DFT results

r2SCAN meta-GGA gives TaCaNaO4 (Cmcm, #63) a 5d orbital population per Ta atom (occupied states) of 2.5, a tantalum 5d band centre (filled states only, valence band top at zero) of -2.66 eV, a 2p orbital population per O atom (occupied states) of 5.0 and an oxygen 2p band centre (filled states only, valence band top at zero) of -1.60 eV.
HSE06 hybrid DFT gives Tl2Te3 (C2/c, #15) a calculated Eg of 0.91 eV. Measurements on Tl2Te3 (C2/c) find a band gap of 0.7 eV.
r2SCAN meta-GGA predicts that Au15Ag2Ca2 (R-3m, #166) has a main component Vzz of the EFG tensor at Ca of 1.54 ×10²¹ V/m², an asymmetry parameter η of the Ca EFG tensor of 0.00, an absolute value of the nuclear quadrupole coupling constant of calcium of 1.52 MHz, a highest ν_NQR(Ca) of 0.326 MHz, a main component Vzz of the EFG tensor at Ag of 4.74 ×10²¹ V/m² and an asymmetry parameter η of the Ag EFG tensor of 0.00.
r2SCAN meta-GGA gives Sc3CoC4 (Immm) an optical reflectivity R at 450 nm of 42 %, an optical reflectivity R at 550 nm of 44 %, an optical reflectivity R at 633 nm of 46 % and an optical reflectivity R at 650 nm of 46 %.
r2SCAN meta-GGA predicts that AuCuO2 (I4_122, #98) has an ε″ (interband, 0.5 eV) of 13, an ε″ (interband, 0.75 eV) of 21, an ε″ (interband, 1 eV) of 9.7, an ε″ (interband, 1.25 eV) of 6.5, an ε″ (interband, 1.5 eV) of 6.8 and an ε″ (interband, 2 eV) of 1.7.
r2SCAN+rVV10 predicts that SbTeSe4 (P2/m, #10) has an ε″ (interband, 0.5 eV) of 11, an ε″ (interband, 0.75 eV) of 15, an ε″ (interband, 1 eV) of 3.1, an ε″ (interband, 1.25 eV) of 3.9, an ε″ (interband, 1.5 eV) of 5.4 and an ε″ (interband, 2 eV) of 13.
r2SCAN meta-GGA predicts that Rh4Fe3Si (I4/mmm, #139) has a Fermi-level density of states of 0.48 per eV per atom.
HSE06 hybrid DFT gives K3NaBe2F8 (P-3m1) a calculated direct band gap of 9.34 eV and a calculated band gap including spin-orbit coupling of 9.27 eV.
r2SCAN meta-GGA predicts that Pt6Rh5Fe (Immm, #71) has a main component Vzz of the EFG tensor at Fe of 1.18 ×10²¹ V/m² and an asymmetry parameter η of the Fe EFG tensor of 0.28.
r2SCAN meta-GGA gives Ba2CmO4 (Pbam, #55) a magnitude of the Cm spin magnetic moment with spin-orbit coupling of 5.30 μ_B.
r2SCAN meta-GGA predicts that InZn4Ag3 (Pmma, #51) has a ⟨V_Bader⟩(Ag) of 18.2 Å^3, a ⟨V_Bader⟩(Zn) of 14.4 Å^3 and a ⟨V_Bader⟩(In) of 19.5 Å^3.
r2SCAN+U gives VRb2F6 (Immm, #71) a distance to the convex hull of 12 meV/atom and a mass per unit volume of 3.60 g cm⁻³.
HSE06 hybrid DFT gives AlNaGe2O6 (C2/c, #15) a calculated Eg of 5.49 eV.
r2SCAN meta-GGA predicts that K3SbO3 (P2_13, #198) has a ⟨V_Bader⟩(K) of 20.5 Å^3, a ⟨V_Bader⟩(Sb) of 28.0 Å^3 and a ⟨V_Bader⟩(O) of 18.8 Å^3.
r2SCAN+rVV10 shifted to the HSE06 gap predicts that C20H16N2O (P-1, #2) has a refractive index n at 48° from [100] (λ = 589 nm) of 1.82, a refractive index n at 27° from [010] (λ = 589 nm) of 1.93 and a principal index of refraction at λ = 589 nm with vibration direction 48° from c of 2.09.
r2SCAN+rVV10 gives Sn2AgSe3S (R-3m, #166) a heat of formation of -0.35 eV/atom.